formula	symmetry	functional	V/N [Å3/atom]
FeMn₂AsO₇	Cm, no. 8	PBE+U	12.8